one molybdenum atom incorporated on the iridium sublattice of IrSi at 0.8 Å below the silicon-terminated (011) face (c > a > b cell setting) was studied in rev-vdW-DF2 (remark: this method missed its lab check on pure metals), where its substitutional formation energy E_form (Mo supplied by solid molybdenum, Ir removed to solid iridium) equals 1.47 eV and its energy of segregation from the corresponding site 3.5 Å deep to this site (negative if favorable) equals 0.19 eV. Sb in place of one Si atom 3.5 Å below the Ni-terminated δ-Ni2Si(100) surface (axes b < a < c) was studied in rev-vdW-DF2 (remark: this method missed its lab check on pure metals; the clean slab may be magnetic), where its E_form(Sb_Si) with respect to SbH3(g) − 3/2 H2(g) and solid Si equals 0.34 eV. Within BEEF-vdW on rescaled rev-vdW-DF2 geometries, In in place of one Pd atom 1.9 Å below the Pd(100) surface (remark: the same calculation in rev-vdW-DF2 missed its lab check on pure metals) is found to have an E_form(In_Pd) with respect to InH3(g) − 3/2 H2(g) and solid Pd of -4.07 eV and an energy of segregation from the corresponding site 3.9 Å deep to this site (negative if favorable) of -0.09 eV. one oxygen atom incorporated on the zirconium sublattice of ZrSi2 at 4.3 Å below the silicon-terminated (021) face (axes c < a < b, O relaxes off the site) was studied in RPBE on rescaled rev-vdW-DF2 geometries (remark: the same calculation in rev-vdW-DF2 missed its lab check on pure metals), where its E_sub (O from H2O(g) − H2(g), Zr to Zr(s)) equals 4.31 eV and its energy of segregation from the corresponding site 4.6 Å deep to this site (negative if favorable) equals -0.18 eV. Within BEEF-vdW on rescaled rev-vdW-DF2 geometries, the As_Si defect 5.0 Å beneath the Si/Ti-terminated (210) surface of TiSi (axes b < c < a) (remark: the same calculation in rev-vdW-DF2 missed its lab check on pure metals) is found to have an E_form(As_Si) with respect to AsH3(g) − 3/2 H2(g) and solid Si of -0.31 eV. a substitutional Ru impurity at a lattice site 3.6 Å beneath the (100) surface of Cu was studied in RPBE on rescaled rev-vdW-DF2 geometries (remark: the same calculation in rev-vdW-DF2 missed its lab check on pure metals), where its substitutional formation energy E_form (Ru supplied by solid ruthenium, Cu removed to solid copper) equals 0.97 eV and its energy of segregation from the corresponding site 5.4 Å deep to this site (negative if favorable) equals 0.03 eV. Within RPBE on rescaled rev-vdW-DF2 geometries, Cu in place of one Si atom in the top plane of the Si-terminated NbSi2(10-12) surface (remark: the same calculation in rev-vdW-DF2 missed its lab check on pure metals; metastable, as the impurity lies lower away from the site) is found to have a substitutional formation energy E_form (Cu supplied by solid copper, Si removed to solid silicon) of 1.55 eV and an energy of segregation from the corresponding site 4.1 Å deep to this site (negative if favorable) of 0.07 eV. Sb in place of one Si atom 4.5 Å below the Si-terminated CoSi2(111) surface was studied in BEEF-vdW on rescaled rev-vdW-DF2 geometries (remark: the same calculation in rev-vdW-DF2 missed its lab check on pure metals; the thin clean slab is slightly more stable with its upper planes slid), where its E_form(Sb_Si) with respect to SbH3(g) − 3/2 H2(g) and solid Si equals 0.40 eV and its energy of segregation from the corresponding site 6.1 Å deep to this site (negative if favorable) equals 0.01 eV. substitutional Ru at the Mo site 1.7 Å below the Si-terminated (10-11) surface of hexagonal MoSi2 was studied in r2SCAN+rVV10 on rescaled rev-vdW-DF2 geometries (remark: the same calculation in rev-vdW-DF2 missed its lab check on pure metals), where its substitutional formation energy E_form (Ru supplied by solid ruthenium, Mo removed to solid molybdenum) equals -0.12 eV and its energy of segregation from the corresponding site 4.6 Å deep to this site (negative if favorable) equals -0.26 eV. Al in place of one N atom in the top plane of the N-terminated ε-TaN(10-11) surface (aluminum relaxes away from the ideal site) was studied in BEEF-vdW on rescaled rev-vdW-DF2 geometries (remark: the same calculation in rev-vdW-DF2 missed its lab check on pure metals; metastable, as the impurity lies lower away from the site), where its substitution energy (Al taken from solid Al, N returned to gaseous NH3 minus 3/2 H2) equals 2.07 eV and its energy of segregation from the corresponding site 4.8 Å deep to this site (negative if favorable) equals -5.67 eV. Within RPBE on rescaled rev-vdW-DF2 geometries, one antimony atom incorporated on the ruthenium sublattice of RuAl at 4.3 Å below the aluminum-terminated (100) face (remark: the same calculation in rev-vdW-DF2 missed its lab check on pure metals) is found to have an E_form(Sb_Ru) with respect to SbH3(g) − 3/2 H2(g) and solid Ru of 0.65 eV. substitutional Pt at a lattice site 3.9 Å below the stepped Ru(10-15) surface was studied in BEEF-vdW on rescaled rev-vdW-DF2 geometries (remark: the same calculation in rev-vdW-DF2 missed its lab check on pure metals), where its substitutional formation energy E_form (Pt supplied by solid platinum, Ru removed to solid ruthenium) equals 0.04 eV.